Calculated properties

flat, uncovered fcc-Cu(311) surface without adsorbates, primitive surface cell / r²SCAN (remark: not checked against measurements) / fraction of electrons reflected into another band 0.00